DFT results

DFT-r2SCAN gives W on one Mo site paired with F displaced from the center of a second, vacant Mo site in Mo (Im-3m, No. 229) (108-site supercell, 4.29 Å apart, on lattice sites 5.23 Å apart, sharing 1 host neighbour, F beside 5 Mo) a shortest F-Mo distance of 2.18 Å and a displacement of F off the lattice site of 1.05 Å.